Calculated properties

formula; space group; system; method; remark; result; expt.
Ta(110) with a terrace Cl density of 3.3 per nm²; -; etch step *TaO + *Cl → TaOCl(g) (the Ta is an adatom, and takes Cl from the terrace), 1.23 nm² cell; RPBE//r2SCAN+rVV10; "not checked against measurements; a higher saddle may lie on the way"; "activation energy barrier 0.36 eV; reverse barrier from the adsorbed products 0.11 eV"; -
amorphous indium gallium zinc oxide with an atomic ratio of In:Ga:Zn = 1:3:6; -; "Ga atom (bonded to 4 O; 2.73 Å from the defect) (the higher in coupling of 2 such) at an O vacancy holding two H (charge +2; as one H on metal and a hydroxyl; the missing O was bonded to 1 Ga and 3 Zn; nearest metals Ga at 1.7 Å, Zn at 2.0 Å, Zn at 2.1 Å, Zn at 2.4 Å and Ga at 3.3 Å)"; LAK on r2SCAN geometries; "such values missed their lab check; a learned potential made the glass; includes a lasting rearrangement of the glass"; ⁷¹Ga C_Q 13.1 MHz; -
amorphous InGaZnO4; -; "O atom (neighbours Ga at 1.94 Å (which has 4 O), In at 2.25 Å (4 O), In at 2.27 Å (4 O), In at 2.27 Å (6 O); 2.82 Å from the defect) at an O vacancy (charge +1; the missing O was bonded to 2 In and 1 Zn; nearest metals In at 1.9 Å, In at 2.2 Å, Zn at 2.5 Å, Ga at 3.4 Å and Ga at 3.6 Å)"; HSE06 on r2SCAN geometries; "a learned potential made the glass; this form is never the stable one in HSE06"; "Ns↑ − Ns↓ in the atom's PAW sphere 0.016 electrons; p-orbital spin population in the atom's PAW sphere 0.123 electrons"; -
amorphous In-Ga-Zn oxide (In:Ga:Zn = 1:2:1); -; "In atom (bonded to 5 O; 2.63 Å from the defect) at an O vacancy (charge 0; the missing O was bonded to 3 In; nearest metals In at 1.8 Å, In at 2.0 Å, In at 2.6 Å, Ga at 3.4 Å and Ga at 4.0 Å)"; LAK on r2SCAN geometries; "such values missed their lab check, which had only other elements; a learned potential made the glass; includes a lasting rearrangement of the glass"; ¹¹⁵In quadrupolar coupling constant C_Q -279 MHz; -
gaseous CoCp2; -; name: bis(cyclopentadienyl)cobalt; r2SCAN-D4//ωB97X-D3(BJ); "the double hybrid and the other functionals disagree; a ground state's spin is unsure"; "vertical ionization energy 5.44 eV; adiabatic ionisation energy 5.25 eV"; -
HfO2; Pca2_1, No. 29; Si_Hf, charge +1, spin 1/2, about C1 symmetry, nucleus: Hf with 7 O at 2.10 to 2.24 Å, 3.62 Å from the atom with the most spin; r2SCAN on HSE06 geometries; the electron may be partly the host's own; ∫(ρ↑ − ρ↓) dV over the atom's Voronoi cell -0.001 electrons; -
reaction CCH2CH2CH(O)CHC* + O* → CCH2CHCH(O)CHC* + OH* on the Ru(0001) surface; -; -; RPBE//rev-vdW-DF2; not checked against measurements; reaction energy with each species adsorbed separately 1.14 eV; -
titanium vacancy defect in the amorphous phase of Ti42Si8N50; -; mean over sites; DFT (r2SCAN); "not checked against measurements; a learned potential made the glass; sites were chosen for an easy hop of the host's atom"; formation energy under Ti-rich conditions (μ_Ti set to bulk Ti) 3.44 eV; -
silicon (100)-(2×1) with a single bromine on each dimer atom; -; etch step (*Si)2(*SiBr)SiBr + Br2(g) → (*Si)2SiBr2 + *SiBr2 (Br2 breaking the Si-Si dimer bond), 1.18 nm² cell; r2SCAN+rVV10; "this method missed its lab check on barriers; a ligand bridges two atoms, which the equation doesn't show; a lower path may exist"; reverse barrier 0.66 eV; -
bond scission of adsorbed SiI3 that gives SiI2* and I* on copper (111); -; -; harmonic transition-state theory on RPBE//rev-vdW-DF2; "the path may rise further; only an estimate, as no saddle converged; further bonds break past the saddle"; "log10 of the forward rate coefficient in s⁻¹ at 200 °C 12.2; log10 of the forward rate coefficient in s⁻¹ at 300 °C 12.2; log10 of the forward rate coefficient in s⁻¹ at 400 °C 12.2; log10 of the reverse rate coefficient in s⁻¹ per surface site at 300 °C, for unit coverages of the reacting species 8.3"; -
F–Sr pair (neutral atoms, isolated); -; lowest electronic state found, head-on collision, by centre-of-mass energy; scalar-relativistic Hartree-Fock; not checked against measurements; "closest-approach distance at 1000 eV 0.4444 Å; closest-approach distance at 3000 eV 0.2898 Å"; -
tetragonal (P42/nmc) HfO2 with Ta on 6.25% of the cation sites and N on 3.12% of the anion sites; -; stress-free, one quasi-random Hf30Ta2O62N2 cell; DFT (r2SCAN); "not checked against measurements; the tetragonal cell is distorted, and is tetragonal only on average"; "smallest of the three pseudocubic lattice parameters 5.063 Å; intermediate edge length of the pseudocubic cell 5.091 Å; longest pseudocubic axis 5.240 Å"; -
Al_Ta substitutional defect in amorphous Ta40W35Si25; -; mean over sites; PBEsol on r2SCAN geometries; "not checked against measurements; a learned potential made the glass; only 2 sites gave a value"; substitutional defect formation energy (bulk Al and bulk Ta reservoirs) 0.45 eV; -
HfO2 (Pca2₁) doped with Te at 12.5% of the cation sublattice; -; stress-free, one quasi-random Hf28Te4O64 cell, uniform polarization reversal through the tetragonal structure; DFT (r2SCAN); "not checked against measurements; the tetragonal structure is distorted"; "ferroelectric switching barrier 108.9 meV per formula unit; relative energy of the reversed state (initial state = 0, dopants not redistributed) 1.3 meV per formula unit; spontaneous polarisation along c, taken as half the switched charge 41.8 μC/cm²"; -
HfC; Fm-3m; -; r2SCAN+rVV10 on rescaled r2SCAN geometries; -; E_form -1.17 eV atom⁻¹; formation enthalpy -54.2 kcal/mol (298 K)
clean p(2×2)-reconstructed Si0.5Ge0.5(100) surface with asymmetric dimers; -; reacted AlMe3 (split into C2H6Al (on Ge and Si) and CH3 (on Si)), coverage 0.82 per nm²; r2SCAN on r2SCAN+rVV10 geometries; "one random arrangement of the alloy; other products may be lower"; ΔVL on adsorption with respect to the adsorbate-free substrate -0.77 eV; -
amorphous In-Zn-O with In:Zn = 1:5; -; "In atom (neighbours O at 2.06, 2.19, 2.21 and 2.28 Å; nearest metal Zn at 2.79 Å; 1.96 Å from the defect) with the most spin in its sphere at an O vacancy (charge +1; the missing O was bonded to 2 In and 2 Zn; nearest metals In at 2.0 Å, Zn at 2.1 Å, In at 2.5 Å, Zn at 2.6 Å and Zn at 3.4 Å)"; DFT (r2SCAN); "a learned potential made the glass; it may ionize in a larger cell; this form is never the stable one in HSE06"; "Ns↑ − Ns↓ in the atom's PAW sphere 0.122 electrons; p-orbital spin population in the atom's PAW sphere 0.070 electrons; local d spin magnetization in the PAW sphere 0.002 electrons"; -
added cobalt atom in borosilicate glass with B:Si = 4:15; -; charge +2, Fermi level at mid-gap, mean over cells' lowest sites; DFT (r2SCAN); "not checked against measurements; the glass is a bond-switching model"; "E_sol vs. bulk Co 4.17 eV; solution energy referenced to the isolated Co atom -0.46 eV"; -
(La, Nb) co-doped monoclinic ZrO2 (P21/c) with 6.25% La and 6.25% Nb on the cation sites; -; clamped to the polar phase's (001) plane at -2% biaxial strain, in its own lowest orientation, one quasi-random Zr28La2Nb2O64 cell; r2SCAN+rVV10; -; "mean atomic charge of La from Bader analysis 2.14 e; mean atomic charge of Zr from Bader analysis 2.68 e; mean atomic charge of Nb from Bader analysis 2.87 e; mean atomic charge of O from Bader analysis -1.33 e"; -
methyl-functionalized amorphous SiO2 (model of SiOCH) with 2.8 Si-CH3/nm² and 1.4 OH/nm²; -; "reaction [CH3O3S]* + Ru(tmm)(CO)3 → [CH3O3S]Ru(tmm)(CO)2* + CO (Ru(tmm)(CO)3 = tricarbonyl(trimethylenemethane)ruthenium) at a full inhibitor layer of methanesulfonic acid (bound by MeSO3H + OH* → CH3SO3* + H2O; 0.7 per nm²), 1.45 nm² cell"; r2SCAN+rVV10; "an unconfirmed saddle; one patch of a glass that a learned potential made; the slab may have a lower form"; "Bader partial charge on the reacting O atom in the transition-state structure -1.38 e; Bader partial charge on the reacting Ru atom in the transition-state structure 0.87 e; Bader partial charge on the reacting C atom in the transition-state structure 1.14 e"; -
AlH2(acac) on Rh(111); -; acac: acetylacetonate; detailed balance with unit sticking on optB88-vdW//rev-vdW-DF2; "the same calculation in rev-vdW-DF2 missed its lab check on binding energies; some starts fell apart, so it may be short-lived"; "log10 of the thermal desorption rate constant k_des in s⁻¹ at 200 °C -6.7; log10 of the thermal desorption rate constant k_des in s⁻¹ at 300 °C -2.2; log10 of the thermal desorption rate constant k_des in s⁻¹ at 400 °C 0.9"; -
amorphous In-Ga-Zn oxide (In:Ga:Zn = 2:1:2); -; "In atom (bonded to 5 O; 3.67 Å from the defect) at an O vacancy (charge +2; the missing O was bonded to 1 In, 1 Ga and 1 Zn; nearest metals Zn at 2.3 Å, Ga at 2.7 Å, In at 3.0 Å, In at 3.1 Å and Ga at 3.4 Å)"; DFT (r2SCAN); "not checked against measurements; a learned potential made the glass; without the cell's charged background, about 0.2 eV higher per unit of positive charge; with the core hole its sign may differ"; "initial-state indium 1s core-electron binding energy minus its mean value in the film without defects -0.09 eV; initial-state indium 1s core-electron binding energy minus that of the same atom without the defect 0.01 eV"; -
amorphous indium gallium zinc oxide with an atomic ratio of In:Ga:Zn = 5:1:6; -; O atom (neighbours Zn at 1.91 Å (which has 4 O), In at 2.12 Å (6 O), In at 2.22 Å (6 O), In at 2.51 Å (6 O)), defect-free, quenched sample 3, rearranged to a lower form, 1 eV broadening, energy scale calibrated to ZnO's measured peak; LAK with a full core hole on r2SCAN geometries; "such values missed their lab check; a learned potential made the glass"; "E_onset (O K-edge, σ = 0.25 Mb) 531.67 eV; center of mass of the O K-edge XAS spectrum between 528 and 548 eV 538.11 eV; O K-edge XAS peak position (1st of 4 peaks) 533.4 eV; position of the 2nd of 4 oxygen K-edge absorption peaks 537.6 eV; energy of the 3rd of 4 peaks in the O K-edge XAS spectrum 539.0 eV; O K-edge XAS peak position (4th of 4 peaks) 545.3 eV"; -
grain boundary diffusion of S along the Σ5 (210)[001] symmetric tilt grain boundary in fcc Ag; -; -; RPBE; "the same calculation in r2SCAN missed its lab check; may depend on the cell's width"; energy of the S_Ag–V_Ag pair relative to the most stable S state there 0.06 eV; -